DFT results

ωB97M-V/SMD//B3LYP-D4 gives the second transition state in the aqueous cleavage of the Si-H bond of Si(SiH3)2(OH)-H (a cluster model of silicon) by F⁻ (3 further explicit waters, etchant at 1 mol/L, associative path; at this point: Si-H breaks and 2 H transfers) a Si-H Wiberg bond order (bond to the leaving group) of 0.19, an intrinsic atomic orbital charge on the central Si of 1.05 e and an intrinsic atomic orbital charge on the leaving H of -0.31 e.
RPBE//rev-vdW-DF2 gives CHCHCH adsorbed on Rh(211) (remark: the same calculation in rev-vdW-DF2 missed its lab check) a formation energy (against CH4(g) and H2(g)) of 3.67 eV.
ωB97X-D3(BJ) gives gaseous InCl2(SMe)⁺ (doublet, cation of: dichloro(methanethiolato)indium) a zero-point energy of 1.099 eV and a highest harmonic wavenumber of 3199 cm-1.
DFT (r2SCAN) predicts that an O atom (bonded to 1 In, 1 Ga and 1 Zn; 3.57 Å from the defect) at an O vacancy holding one H (charge +1; as H on metal; the missing O was bonded to 2 In and 1 Zn; nearest metals Zn at 1.9 Å, In at 2.1 Å, In at 2.3 Å, Ga at 3.2 Å and Ga at 3.3 Å) in amorphous InGaZnO4 (cooled at 270 K/ps) (remark: such values missed their lab check; a learned potential made the glass) has a quadrupole coupling C_Q of ¹⁷O of 5.13 MHz and a field-gradient asymmetry η of 0.25.
r2SCAN + T-matrix and Boltzmann transport gives the chromium interstitial in c-BAs (charge state q = 0) (remark: this method missed its lab check) a lattice thermal conductivity at 300 K (1e17 defects/cm³) of 1390 W/(m K), a lattice thermal conductivity at 300 K (1e18 defects/cm³) of 1040 W/(m K), a lattice thermal conductivity at 300 K (1e19 defects/cm³) of 378 W/(m K), a lattice thermal conductivity at 300 K (1e20 defects/cm³) of 117 W/(m K) and a lattice thermal conductivity at 300 K (1e21 defects/cm³) of 48.7 W/(m K).
DFT (r2SCAN) predicts that Cu-site Ag at the (111) ISF in Cu in Fm-3m has a Bader charge of Ag (on the site nearest the fault plane) of -0.17 e, a distance from Ag to its nearest atom (on the site nearest the fault plane) of 2.585 Å, a Bader charge of Ag (far from the fault) of -0.17 e, a distance from Ag to its nearest atom (far from the fault) of 2.584 Å and a relaxation volume (far from the fault) of 6.3 Å³.
r2SCAN+rVV10 predicts that a RhAl(110)/FE-Hf0.5Zr0.5O2(001) (Pca2_1)/RhAl(110) junction at zero bias (short circuit) (8 cation layers thick, ordered alloy, CsCl-type RhAl strained to match the film, abrupt interfaces, single domain, polarization relative to cubic fluorite) (remark: not checked against measurements) has an out-of-plane electric field in the film (negative if it opposes the polarization) of 2.4 MV/cm.
r2SCAN+rVV10 predicts that the reaction SiH3* + H* → SiH2* + H2(g) (elimination from an adsorbed fragment; the group's H leaves with the other site's H, and its Si atom bonds to that site) at an atom of a step's edge and a top atom bonded to it (Si-SiH3 and C-H) on otherwise H-terminated 4H-SiC(000-1) with bilayer steps (2.62 nm² surface cell) has a length of the new Si-C bond in the product of 1.89 Å.
r2SCAN+rVV10 on rev-vdW-DF2 geometries gives an ordered monolayer of the carboxylic acid C11H5F17O2 (R-COOH → RCOO* + ½ H2, R = 1H,1H,2H,2H-perfluorodecyl) on unmodified tungsten (110) (remark: this kind of calculation missed its lab check; at one density or more, a carboxylate has bent over, and binds through its carbon too) a packing density with the lowest energy per molecule (out of 2.36, 2.83 and 3.54) of 2.36 molecules/nm².
transition-state theory on rev-vdW-DF2//r2SCAN+rVV10 predicts that diethylzinc adsorbed on a full inhibitor layer of aniline (bound by aniline → C6H6N* + ½ H2; 2.6 per nm²), less one molecule per cell, on bare Mo(110) slab (1.54 nm² supercell) (remark: not checked against measurements; with estimated vibrations) has a Arrhenius activation energy of molecular desorption (250 °C) of 1.56 eV, a log10 of the rate constant of molecular desorption in s⁻¹ (150 °C) of -0.8, a log10 of the rate constant of molecular desorption in s⁻¹ (250 °C) of 2.7 and a log10 of the rate constant of molecular desorption in s⁻¹ (350 °C) of 5.1.
PBE0-D3(BJ)//ωB97X-D3(BJ) gives gaseous Si(OH)(OEt)2 (name: diethoxo(hydroxo)silicon) (remark: not checked against measurements) a vertical ionization energy of 7.63 eV, an adiabatic ionization energy of 6.13 eV, a vertical electron affinity of 0.38 eV, an adiabatic electron affinity of 1.31 eV and an anion vertical detachment energy of 2.29 eV.
RPBE//rev-vdW-DF2 predicts that the reaction Ru(PhEt)(chd)* + O* → Ru(cyclo[CH2CHCHCHCHCH])(PhEt)* + OH* on Ru(0001) precovered with 7.5 O per nm² (1.59 nm² cell, PhEt: ethylbenzene, chd: 1,3-cyclohexadiene) has an activation barrier from the separately adsorbed reactants of 0.51 eV.